Calculated properties

Crystal & Symmetry & Functional & Result \\
\hline
K2LiGaAs2 & Cmce & r²SCAN & incompressibility 28 GPa \\
gold ruthenium fluoride AuRuF6 & R-3, no. 148 & r2SCAN shifted to the HSE06 gap & index of refraction at 589 nm for light polarized perpendicular to the c-axis 1.08; n (E ∥ c, λ = 589 nm) 0.44 \\
intermetallic Ce2YRu2 & C2/c, no. 15 & r²SCAN & formation energy -0.42 eV per atom \\
gallium aluminum oxide GaAlO3 & R32, no. 155 & r2SCAN + SOC & valence-band spin splitting 10 meV; conduction band spin-splitting energy 0.00 meV \\
La3ZnIn2 & P-3m1 & r²SCAN & average interband ε₂ between 800 and 2500 nm 34 \\
yttrium osmium boride YOsB2 & Pnma, no. 62 & r²SCAN & lightness (L*) 75; redness (a*) -2; b* coordinate in CIELAB colour space 4; C*ab 4 \\
intermetallic Ba5Au4In & P4/mmm, no. 123 & r²SCAN & ρλ figure of merit along the worst transport axis 27.5 ×10⁻¹⁶ Ω m² \\
barium gallium nitride BaGaN & Cm, no. 8 & r²SCAN & average net Bader charge per Ba atom 1.32 e; average net Bader charge per Ga atom -0.60 e; average net Bader charge per N atom -0.72 e \\
Sr3LaFe2Ta2O12 & P1 & r2SCAN+U & mean Sr Bader volume 15.8 Å3; mean La Bader volume 17.8 Å3; mean Fe Bader volume 8.2 Å3; mean Ta Bader volume 8.8 Å3; mean O Bader volume 13.0 Å3 \\
K3MoO3(PO4) & C2/m, no. 12 & r²SCAN & mean K Bader volume 19.1 Å3; mean Mo Bader volume 9.3 Å3; mean P Bader volume 2.9 Å3; mean O Bader volume 16.4 Å3 \\
Ca2CuAu & P21/m & r²SCAN & density of states at the Fermi level with spin-orbit coupling 0.55 per eV per atom \\
barium strontium indium arsenide Ba2SrIn2As4 & C2/m, no. 12 & r2SCAN+rVV10 & modulus of rigidity 23.0 GPa; Young's modulus 58.4 GPa; Poisson ratio (ν) 0.27; theoretical density 5.51 g/cm^3; B 41.7 GPa; Ranganathan–Ostoja-Starzewski anisotropy index 0.46 \\